{"formula": "(100)-oriented C15 HfW2 surface", "xc": "DFT (PBEsol)", "specific surface energy [J m-2]": 3.5}